crystal; space group; system; method; remark; result
amorphous InGaZnO_x (In/Ga/Zn molar ratio 3/2/1); -; "O atom (bonded to 2 Ga and 1 Zn; 3.20 Å from the defect) at interstitial H (charge -1; as a hydroxyl; nearest metals Ga at 2.3 Å, Ga at 2.6 Å, Zn at 2.6 Å, Ga at 2.7 Å and In at 2.9 Å)"; DFT (r2SCAN); "such values missed their lab check; a learned potential made the glass; it may ionize in a larger cell; metals trap two of the electrons, and in HSE06 such forms are almost never as stable as charge +1"; "C_Q(¹⁷O) 4.96 MHz; EFG asymmetry parameter η 0.21"
Ga–O bond cleavage in Ga(OH)2(H2O)-OGa(OH)2(H2O) (a cluster model of Ga2O3) by HCl in aqueous solution; -; pathway with the new ligand coordinating to the metal first, 3 additional explicit waters, preformed etchant complex at 1 mol/L; ωB97M-V/C-PCM//B3LYP-D4; "this method missed its lab check; the metal has fewer neighbors than in many solids, so may react far more easily than its film; the metal may hold too few waters; ωB97M-V's barriers on metals are below measured ones; forms with a further bridge, which can be much lower, were left out"; "Gibbs free energy barrier at 25 °C (largest rise from the reactants or any preceding minimum) 25.8 kJ/mol; lg(k/s⁻¹) per bond from Eyring theory at 25 °C and c(preassociated etchant) = 1 mol/L 8.3"
AlI* → Al* + I* bond scission on Al/Rh-terminated RhAl (110) pre-covered with 8.9 O nm⁻²; -; simulation cell of 1.01 nm² in the surface plane; harmonic transition-state theory on RPBE//rev-vdW-DF2; "the surface itself rearranges; may include a further rebuilding of the surface"; "log10 of the forward rate constant in s⁻¹ at 200 °C 0.2; log10 of the forward rate constant in s⁻¹ at 300 °C 2.3; log10 of the forward rate constant in s⁻¹ at 400 °C 3.8; log10 of the backward rate constant in site⁻¹ s⁻¹ at 300 °C and unit coverages 5.8"
H-saturated diamond(100)-(2×1) dimer rows, one H per dimer atom; -; etch step H2O2(g) → H2O (near the surface, with no covalent bond to it) + O (on a further C and a further H), with the surface's C-H parted (the first reaction of H2O2 near the C-C dimer bond of (*C)2(*CH)CH), lateral cell area of 1.01 nm²; transition-state theory on ωB97M-V//r2SCAN+rVV10; "r2SCAN+rVV10 missed its lab check on barriers; another bond may react more easily"; "log10 r (r in s⁻¹ per free site) from the gas phase at 1 Torr, 25 °C -27.1; log10 r (r in s⁻¹ per free site) from the gas phase at 1 Torr, 250 °C -14.0; log10 r (r in s⁻¹ per free site) from the gas phase at 1 Torr, 600 °C -6.7; log10(k/s⁻¹) from the adsorbed state at 25 °C -20.3; log10(k/s⁻¹) from the adsorbed state at 250 °C -6.2"
bixbyite In2O3; Ia-3; Zn on In's site, on the In site with 6 O neighbours at a mean 2.19 Å, net spin 2 μB at charge +1 and 1 μB at charge 0; DD-r2SCAN; the same atoms are lower as another defect; "(+1/0) defect level above the top of the valence band 1.06 eV; (+1/0) defect level below the bottom of the conduction band 2.45 eV"
monoclinic ZrO2; #14; pair made of an Al dopant on a Zr site and a C dopant on an O site, charge +1, on the O site with 3 Zr at 2.05 to 2.16 Å, atom: C with 2 O at 1.44 to 1.49 Å, 1 Al at 1.92 Å and 1 Zr at 2.39 Å, part of the defect; r2SCAN ΔSCF; "such values missed their lab check; less sure, as charge may have moved towards the hole"; "ΔEB(C 1s) relative to C_i (q = +4) -7.31 eV; core-hole screening contribution to the C 1s binding-energy shift with respect to the carbon interstitial with charge +4 -0.97 eV"
P; #64; A17 structure with a shortest and b longest, pulled along [100], remaining stresses zero; rev-vdW-DF2; "not checked against measurements; in r2SCAN+rVV10 an instability sets in before the peak"; ε_eng at peak tensile stress 23.6 %
OH-terminated a-SiO2, 4.1 OH/nm²; -; "etch step (*O)2SiF2 + HF(g) + NH3(g) → (*O)SiF3 + *OH + NH3(g) (HF breaking the Si-O back bond, with NH3 as the proton's relay; once the site has reacted with 1 HF), initial Si site coordination: 2 F at 1.57/1.57 Å + 2 O at 1.61/1.61 Å, A_cell = 1.45 nm²"; ωB97M-V//r2SCAN+rVV10 with a CCSD(T) cluster correction; "not checked against measurements; a proton is already shared or passed in the adsorbed state; one patch of a glass that a learned potential made; one site of one small amorphous model; the surface is metastable, as it has a lower form"; ΔEco-ads of the two molecules prior to reaction (negative means binding) -1.36 eV